Computed values

gaseous IO (name: iodine monoxide) was studied in ωB97X-D3(BJ), where its distance between O and I equals 1.864 angstrom.